{"formula": "V2Te3Se", "sg": "C2/m", "xc": "r2SCAN+rVV10", "N(E_F) [per eV per atom]": 0.48}
{"formula": "RbNiUS4 (rubidium nickel uranium sulfide)", "sg": "P21/m", "xc": "DFT (r2SCAN)", "N(E_F) [per eV per atom]": 0.23}